Simulation summary

DFT (r2SCAN) run on SrLa2Ga2O7 [I4/mmm, tetragonal] finished: magnetic moment per atom = 0.00 μB per atom
DFT (r2SCAN) run on KZnH3 [R3m, rhombohedral] finished: magnetic moment per atom = 0.00 μB per atom
r2SCAN+rVV10 run on LiBiCl4 [P2/c, monoclinic] finished: magnetic moment per atom = 0.00 μB per atom
DFT (r2SCAN) run on Li2Si3B2O10 [Fdd2, orthorhombic] finished: magnetic moment per atom = 0.00 μB per atom
DFT (r2SCAN) run on YIrC [P42/mmc, tetragonal] (remark: the magnetic order is undecided) finished: magnetic moment per atom = 0.04 μB per atom
DFT (r2SCAN) run on RbAlBr4 [Pnma, orthorhombic] finished: magnetic moment per atom = 0.00 μB per atom
r2SCAN+rVV10 run on K3BH4 [P3m1, trigonal] finished: magnetic moment per atom = 0.00 μB per atom
hybrid DFT (HSE06) run on rubidium bisulfide [P21/m, monoclinic] finished: magnetic moment per atom = 0.00 μB per atom